Computed values

formula  space group  system  functional  Mg vacancy migration barrier along the lowest-energy path (machine-learning potential) [eV]
MgSe  P63/mmc  ion: Mg, by: vacancy, directions: 1  a learned potential (on structures that it relaxed and DFT didn't)  0.93